DFT results

## MgPt2Si2 [C2/m], (010) surface, 6.8 Å film
r2SCAN+SOC results
density of states within about 0.2 eV of the Fermi level: 0.452 states/eV per atom

## Cu1 Ni1 Sr2 [P6_3/mmc], (10-10) face, 3.6 Å thick
r2SCAN results
density of states within about 0.2 eV of the Fermi level: 0.643 states/eV per atom

## Mg5 Zn4 [I4/mmm], (100) face, 13.1 Å thick
PBEsol results
density of states within about 0.2 eV of the Fermi level: 0.412 states/eV per atom

## Nb1 Ru2 Zr1 [Fm-3m], (110) face, 9.0 Å thick
rev-vdW-DF2 results
remark: doubtful
density of states within about 0.2 eV of the Fermi level: 0.627 states/eV per atom

## PdAuIn [R-3m], (11-20) surface, 6.6 Å film
HSEsol+SOC results
density of states within about 0.2 eV of the Fermi level: 0.261 states/eV per atom

## L10 AuCu
HLE17 results
density of states within about 0.2 eV of the Fermi level: 0.259 states/eV per atom

## Al1 Ga2 Ru3 [Cmmm], (100) face, 4.2 Å thick
HSE06 results
density of states within about 0.2 eV of the Fermi level: 0.525 states/eV per atom

## Au2 Cu8 Si1 [C2/m], (100) face, 12.7 Å thick
r2SCAN results
density of states within about 0.2 eV of the Fermi level: 0.272 states/eV per atom

## ZrTa5Nb4 [P4/mmm]
vdW-DF3-opt1 results
density of states within about 0.2 eV of the Fermi level: 1.460 states/eV per atom

## Fe2Ni5 [C2/c], (110) surface, 8.0 Å film
r2SCAN+rVV10 results
density of states within about 0.2 eV of the Fermi level: 0.730 states/eV per atom
spin polarisation near the Fermi level: -60.21 %
largest spin moment on one atom: 3.197 μB

## Ni2 Sc1 Zr1 [Fm-3m], (110) face, 4.5 Å thick
r2SCAN results
density of states within about 0.2 eV of the Fermi level: 0.832 states/eV per atom

## Mo1 Pt2 [Immm], (110) face, 11.3 Å thick
r2SCAN+SOC results
density of states within about 0.2 eV of the Fermi level: 0.783 states/eV per atom

## Al1 Au2 Ba1 Ga1 [I-4m2], (100) face, 6.7 Å thick
PBEsol results
density of states within about 0.2 eV of the Fermi level: 0.492 states/eV per atom

## C2 N3 Ti8 [C2/m], (110) face, 15.3 Å thick
r2SCAN results
density of states within about 0.2 eV of the Fermi level: 0.675 states/eV per atom

## Ag1 In1 Pd1 Zn1 [F-43m], (110) face, 9.0 Å thick
HSE06 results
density of states within about 0.2 eV of the Fermi level: 0.303 states/eV per atom

## Ir1 Pd3 [I4/mmm], (100) face, 5.8 Å thick
r2SCAN results
density of states within about 0.2 eV of the Fermi level: 1.693 states/eV per atom